Calculated properties

RPBE predicts that a native Al interstitial in IrAl (space group Pm3̄m) (remark: the same calculation in r2SCAN missed its lab check on diffusion in compounds; a lower path may exist) has a diffusion barrier of 0.27 eV.

RPBE predicts that surface V_Pd on Pd₂Si(112̄1) (Fe₂P prototype, Pd/Si termination) (top atoms shifted to the lowest form found in the cut's own cell) (remark: the same calculation in r2SCAN missed its lab check on pure metals' adatoms; the crystal distorts easily, so it may depend on the cell; the path runs obliquely to this direction) has a migration energy E_m for motion along [112̄] of 0.86 eV, an activation energy for diffusion along [112̄] (formation + migration), stoichiometric crystal at 300 °C of 1.45 eV, a migration barrier perpendicular to [112̄] of 0.87 eV and an E_a of diffusion ⊥ [112̄], formation energy included, stoichiometric crystal at 300 °C of 1.46 eV.

hybrid DFT (HSE06) gives H migration by the interstitial mechanism in wurtzite GaN (space group P63mc) (path: the lowest for long-range travel within one plane, charge +1) (remark: not checked against measurements) a diffusion barrier of 1.06 eV.

hybrid DFT (HSE06) gives diffusion of interstitial P in beta-Ga₂O₃ (path: the lowest for long-range travel along one line, charge +3) (remark: not checked against measurements) a diffusion barrier of 2.20 eV, a migration volume (positive if pressure raises the barrier) of -8.7 Å³, a rate of change of the diffusion barrier with equibiaxial tensile strain in the (001) plane of 237 meV/% and a strain derivative of the migration barrier for uniaxial stress along [100] (tensile strain positive) of 30 meV/%.

DFT (r2SCAN) gives vacancy-mediated Si diffusion in RuAl (space group Pm3̄m) (on Al's site, paired with a vacancy of Al) (remark: not checked against measurements; a structure wasn't relaxed in its final electronic state; an upper bound; activation energies built on it missed their lab check) a migration barrier in all three dimensions of 3.27 eV and a highest saddle-point energy for solute jumps, relative to the most stable solute–vacancy pair of 2.86 eV.

rev-vdW-DF2 gives diffusion of the Ti self-interstitial along the coincidence interface of C54 TiSi2(001) with two sheets of graphene (matched at 1:4 surface cells, rotated by 0.1°, graphene strained by -2.8% and -3.4%, with a the shortest axis and c the longest) (remark: the same calculation in r2SCAN missed its lab check; an idealized interface; the defect's lowest form includes an antisite, and might come apart) a ΔE_m ([110]) of 2.53 eV and an E_a for in-plane migration perpendicular to [110] of 2.37 eV.

DFT (r2SCAN) predicts that diffusion of interstitial Si in WN (space group Pm3̄m) (remark: not checked against measurements; a structure wasn't relaxed in its final electronic state) has a migration barrier in all three dimensions of 7.11 eV and a transition-state solution energy of Si, highest saddle, vs. elemental bulk Si of 6.49 eV.

RPBE gives migration of the Pd_Al–V_Al pair in Al (path: the lowest for long-range travel) a diffusion barrier of 0.81 eV.

RPBE on r2SCAN geometries predicts that Ni migration by the vacancy mechanism in Re (space group P63/mmc) (on Re's site, paired with a vacancy of Re) (remark: not checked against measurements) has an activation energy for migration within the (001) plane of 1.79 eV, an upper limit on the migration energy for diffusion in all three dimensions of 1.82 eV, a highest saddle-point energy for solute jumps, relative to the most stable solute–vacancy pair of 1.77 eV and a solute–vacancy binding energy (positive = attractive) of 0.08 eV.

RPBE gives diffusion of the Si self-interstitial along the (112)[1-10] symmetric tilt grain boundary in C11b WSi2 (remark: not checked against measurements) a ΔE_m ([11̄0]) of 1.49 eV, a ΔE_m ([111̄]) of 1.08 eV, a migration barrier along the easiest direction, referenced to bulk of 0.68 eV and a migration barrier in the easiest direction minus the bulk's, plus the segregation energy of -3.91 eV.

DFT (r2SCAN) gives vacancy-mediated Ir diffusion in Rh (space group Fm3̄m) (on Rh's site, paired with a vacancy of Rh) (remark: not checked against measurements) a migration barrier in all three dimensions of 2.29 eV, a highest saddle-point energy for solute jumps, relative to the most stable solute–vacancy pair of 2.29 eV and a solute–vacancy binding energy (positive = attractive) of 0.03 eV.

DFT (r2SCAN) predicts that Ni_Si–V_Si defect complex in NiSi (space group Pnma) (remark: this method missed its lab check on diffusion in compounds; its lowest form is Ni vacancy plus 2 × Ni on Si's site; uses lower magnetic states in which it wasn't relaxed) has an E_m along b of 0.61 eV, an activation energy Q for diffusion ∥ b, defect formation energy plus migration barrier, stoichiometric compound at 300 °C of 3.91 eV and an E_TS for migration along [010], with the unreconstructed defect as the energy zero of 0.55 eV.

DFT (PBEsol) gives the Al vacancy on Al-terminated θ-CuAl2(110) (top atoms shifted to the lowest form found in the cut's own cell) (remark: the same calculation in r2SCAN missed its lab check on pure metals' adatoms; the path runs obliquely to this direction) a migration energy E_m for motion along [11̄1] of 0.75 eV, an activation energy for diffusion along [11̄1] (formation + migration), stoichiometric crystal at 300 °C of 1.27 eV, a migration barrier perpendicular to [11̄1] of 0.76 eV and an E_a of diffusion ⊥ [11̄1], formation energy included, stoichiometric crystal at 300 °C of 1.28 eV.

HSE06 on r2SCAN geometries predicts that diffusion of interstitial Cu in Nb₄N₃ (space group I4/mmm) (remark: not checked against measurements; a lower path may be missing; a hybrid on so coarse a k-mesh is unreliable in a metal) has an activation energy for migration within the (001) plane of 3.73 eV.

RPBE gives Cu migration by the vacancy mechanism in Ag (space group Fm-3m) (path: the lowest for long-range travel, on Ag's site, paired with a vacancy of Ag) a diffusion barrier of 0.56 eV.

RPBE predicts that a single Rh adatom on the Al-terminated surface of the CsCl-type RhAl(100) slab (ideal cut, lowest-energy termination) (remark: the same calculation in r2SCAN missed its lab check on pure metals' adatoms; uses lower magnetic states in which it wasn't relaxed; this ideal face wouldn't be stable in equilibrium) has an E_m of 0.97 eV.